Calculated properties

At the r²SCAN+rVV10 level, a surface Pt atom (bonded to 9 Pt, and to N and Ti of the adsorbate; 0.2 Å above the adsorbate-free surface's top heavy atom; one of 2 alike) beside the adsorbed product of the step Ti(NMe2)4 → Ti(NMe2)3* + NMe2* on bare Pt(111) slab (adsorbed at a surface density of 0.94 × 10¹⁴ per cm²) (remark: the program warned about the relaxation's electronic state; the product may have lower forms) shows a smallest bond length d(Pt–Pt) of 2.73 Å, a max. Pt-Pt bond distance of 2.98 Å, a Pt–N(ads) bond length of 2.16 Å and a Pt–Ti(ads) bond length of 2.69 Å.